Calculated properties

With HSE12s, we obtain for Cr2Ru in Fd-3m an average volume per atom of 11.7 Å³ per atom.
Calculations on TiNBr in R-3m (-1% uniaxial strain along [11-20]) with rVV10 yield a min. optical phonon freq. at Γ (imag. as negative) of 77.48 1/cm.